- low-density a-InGaZnO4 model with ρ = 4.75 g·cm⁻³, O atom (bonded to 2 Ga and 1 Zn at 1.84 to 2.00 Å), quenched, defect-free, sample ID 1: r²SCAN (remark: such values missed their lab check; a learned potential made the glass) electric quadrupole coupling constant C_Q of the O-17 nucleus -4.53 MHz, quadrupolar asymmetry parameter ηQ 0.76